DFT results

Pd_2 on β-Si3N4(10-10) (4.5 NH2 nm⁻² and 4.5 NH nm⁻²), lowest in energy among the heaped or upright isomers by r2SCAN+rVV10 → shortest Pd-Pd distance within the cluster 2.50 Å, shortest distance to a surface N atom 2.04 Å, net Bader charge on the cluster -0.20 e, net Hirshfeld spin moment on the cluster 0.0 μB, adhesion energy against the free cluster frozen in this shape (positive if bound) 2.29 eV
Pd_6/RuO2(110) (clean surface), lowest in energy among the heaped or upright isomers by PBEsol (remark: the slab's magnetism may be an artefact) → shortest Pd-Pd distance within the cluster 2.56 Å, shortest distance to a surface O atom 2.02 Å, net Bader charge on the cluster 1.09 e, net Hirshfeld spin moment on the cluster 0.0 μB, adhesion energy against the free cluster frozen in this shape (positive if bound) 8.70 eV